Ag2CdGeS4 (space group Pna21) / r2SCAN / isochoric specific heat at 298 K: 0.347 J/(g K)
orthorhombic Ca2In2O5 (space group Pnma) / r2SCAN / volume: 14.2 Å³ per atom